| compound | symmetry | functional | atomic volume [Å³/atom] |
|---|---|---|---|
| Sb2Se6Sr9 | P-31m | r2SCAN+rVV10 | 35 |
| Ir3Pt intermetallic | Pm-3m | r2SCAN | 14 |